Calculated properties

PBEsol+SOC + a Boltzmann-Landauer line model run on polycrystalline fcc Ir interconnect line with no liner, aspect ratio of 2, T = 295 K, totally diffuse walls, grain length matching line width (remark: not checked against measurements; some of the line model's inputs missed their lab checks) finished: R/L (w_trench = 8 nm) = 1270 Ω/μm, R/L (w_trench = 10 nm) = 697 Ω/μm, R/L (w_trench = 15 nm) = 242 Ω/μm, R/L (w_trench = 20 nm) = 117 Ω/μm, R/L (w_trench = 50 nm) = 13.3 Ω/μm